DFT results

TaCrC [R3̄m, #166]
functional: r2SCAN meta-GGA
net magnetization: 0.0 μB per atom